## BiF3 (Pnma)
HSE06 results
computed minimum direct band gap: 6.93 eV
computed E_gap with SO coupling: 5.68 eV
computed minimum vertical band gap in the presence of SOC: 5.69 eV

## Rb2TlNpBr6 (P2_1/c)
HSE06 results
computed minimum direct band gap: 3.73 eV

## La2AgSbS5 (Cmc2_1)
HSE06 results
computed minimum direct band gap: 1.03 eV
computed E_gap with SO coupling: 0.81 eV
computed minimum vertical band gap in the presence of SOC: 1.01 eV

## C13H18O2S5 (C2/c)
HSE06 results
computed minimum direct band gap: 3.07 eV
computed E_gap with SO coupling: 3.06 eV

## Li2CoI4 (I-42m)
HSE06 results
computed minimum direct band gap: 3.46 eV
computed E_gap with SO coupling: 3.19 eV

## In3O4F (Cc)
HSE06 results
computed minimum direct band gap: 2.71 eV
computed E_gap with SO coupling: 2.71 eV

## Ca6TeSe5 (C2/m)
HSE06 results
computed minimum direct band gap: 3.38 eV
computed E_gap with SO coupling: 2.58 eV
computed minimum vertical band gap in the presence of SOC: 3.24 eV

## Ba2ZnBiSb (P2_1/m)
HSE06 results
computed minimum direct band gap: 0.32 eV
computed E_gap with SO coupling: 0.00 eV

## Rb3GdSb2O6 (P-3m1)
HSE06 results
computed minimum direct band gap: 4.11 eV
computed E_gap with SO coupling: 3.77 eV

## AgSbH2Cl8 (C2/m)
HSE06 results
computed minimum direct band gap: 2.29 eV
computed E_gap with SO coupling: 2.28 eV
computed minimum vertical band gap in the presence of SOC: 2.28 eV

## Ca6VO8 (I4/mmm)
HSE06 results
computed minimum direct band gap: 2.80 eV

## LiAuGa2Se4 (I-4)
HSE06 results
computed minimum direct band gap: 1.73 eV
computed E_gap with SO coupling: 1.64 eV
computed minimum vertical band gap in the presence of SOC: 1.64 eV

## NaTlNpCl5 (C2/c)
r2SCAN+rVV10 results
computed minimum direct band gap: 1.77 eV
computed E_gap with SO coupling: 1.59 eV

## aluminum monoselenide (R3m)
HSE06 results
computed minimum direct band gap: 2.94 eV
computed E_gap with SO coupling: 1.84 eV

## AgVO2(SeO3) (Pbcm)
GW (G₀W₀@r2SCAN) results
computed minimum direct band gap: 2.19 eV
VBM quasiparticle weight Z: 0.72
quasi-particle pole strength at the conduction band bottom: 0.70
computed E_gap with SO coupling: 2.15 eV
computed minimum vertical band gap in the presence of SOC: 2.15 eV

## AgCuSO4 (I-4)
HSE06 results
computed minimum direct band gap: 2.59 eV
computed E_gap with SO coupling: 2.12 eV

## La3RhO7 (Cmcm)
HSE06 results
computed minimum direct band gap: 1.24 eV

## vacancy-ordered double perovskite rubidium hexabromostannate
HSE06 results
computed minimum direct band gap: 2.24 eV
computed E_gap with SO coupling: 2.13 eV
computed minimum vertical band gap in the presence of SOC: 2.13 eV

## RaNiIO6 (P312)
HSE06 results
computed minimum direct band gap: 2.36 eV
computed E_gap with SO coupling: 2.26 eV

## Ni3TiSe2S2 (Cmm2)
r2SCAN results
computed minimum direct band gap: 0.09 eV

## lead telluride (I4/mmm)
HSE06 results
computed minimum direct band gap: 1.19 eV
computed E_gap with SO coupling: 0.15 eV
computed minimum vertical band gap in the presence of SOC: 0.60 eV
experimental value: PbTe (rock salt, Fm-3m): band gap = 0.31 eV (300 K); PbTe (rocksalt, Fm-3m): smallest direct gap = 0.32 eV (300 K, direct)

## Cs3Mo2Cl9 (P6_3/mmc)
HSE06 results
computed minimum direct band gap: 3.67 eV

## K2RuCl2F4 (C2/m)
HSE06 results
computed minimum direct band gap: 2.27 eV

## BaPbGa4O8 (Imm2)
HSE06 results
computed minimum direct band gap: 4.94 eV
computed E_gap with SO coupling: 4.58 eV
computed minimum vertical band gap in the presence of SOC: 4.68 eV